DFT results

[DD-PBE0 on HSE06 geometries] 4H-SiC (P63mc), B on Si's site next to interstitial F, 4H polytype, charge -1, spin 1/2, on the quasi-cubic site of Si, about C1 symmetry, nucleus: C with 3 Si at 1.80 to 1.83 Å and 1 F at 1.90 Å, with the most spin (remark: this charge is never the stable one): ¹³C isotropic hyperfine parameter a_iso = 64.6 MHz, dipolar part of the ¹³C hyperfine interaction, (A∥ − A_iso)/2 = 56.4 MHz, integrated spin magnetization in the atom's Voronoi volume = 0.582 electrons
[r2SCAN on HSE06 geometries] C (Fd-3m), B on C's site next to O on C's site, charge -2, spin 1/2, about C1 symmetry, nucleus: C with 3 C at 1.45 to 1.47 Å, 2.95 Å from the atom with the most spin (remark: in a test radical the isotropic part was over 25% off the all-electron value): ¹³C isotropic hyperfine parameter a_iso = 51.8 MHz, dipolar part of the ¹³C hyperfine interaction, (A∥ − A_iso)/2 = 14.6 MHz